Calculated properties

Be2CuScTe4 (space group I-42m), on the lattice of Be2CuGaTe4 | r2SCAN meta-GGA | electron effective mass 0.45 m_0
BeHg3S4 (space group I-42m) | DFT-LDA | electron effective mass 0.06 m_0
TlIF₆ (space group R3̄m) | WC | electron effective mass 1.54 m_0
Mg₂ZrPbO₆ (space group R3) | SCAN | electron effective mass 0.59 m_0